Computed values

| formula | space group | theory | result |
|---|---|---|---|
| InCdTiCl6 | P312, no. 149 | r2SCAN | elastic modulus C44 7.99 GPa; maximum atom-resolved spin moment 0.895 μ_B; Hill-averaged Poisson ratio 0.331; polycrystalline longitudinal sound velocity 3.015 km s⁻¹; transverse sound velocity vt of the polycrystalline aggregate 1.515 km s⁻¹; ΘD (elastic) 165.1 K |
| TaRu3 | Pm-3m | PBEsol+SOC | elastic modulus C44 190.0 GPa; Hill-averaged Poisson ratio 0.293; polycrystalline longitudinal sound velocity 5.966 km s⁻¹; transverse sound velocity vt of the polycrystalline aggregate 3.227 km s⁻¹; ΘD (elastic) 441.6 K |
| CoRhAu | P4/nmm | MACE-MPA-0 (machine-learned potential) | elastic modulus C44 51.81 GPa; Hill-averaged Poisson ratio 0.354; polycrystalline longitudinal sound velocity 4.211 km s⁻¹; transverse sound velocity vt of the polycrystalline aggregate 2.002 km s⁻¹; ΘD (elastic) 273.8 K |
| Co3Ni2Si5 | P4/mmm, no. 123 | PBEsol | elastic modulus C44 74.40 GPa; maximum atom-resolved spin moment 0.480 μ_B |